unsupported 8-cation-layer ZrO₂ (100) slab cleaved from the tetragonal P42/nmc phase, Miller indices referred to a 3.6 × 3.6 × 5.2 Å cell, NH substituted for O, 3 per 37 Å² surface cell on each side
functional: PBEsol on r2SCAN+rVV10 geometries
remark: not checked against measurements; it may have no barrier to the lower form; rough, as the bare film leaves this phase; only metastable
reaction energy relative to the bare film per O replaced by NH, with NH₃ consumed and H₂O released (negative if favorable): 1.074 eV

unsupported 6-cation-layer HfO₂ (110) slab cleaved from the tetragonal P42/nmc phase, hkl in the 3.6 × 3.6 × 5.2 Å cell setting, 2 HCl/26 Å² adsorbed on each face
functional: r2SCAN+rVV10
remark: not checked against measurements; it may have no barrier to the lower form; the bare film was held to its symmetry; only metastable
E_ads per HCl on the clean slab (negative if exothermic): -1.827 eV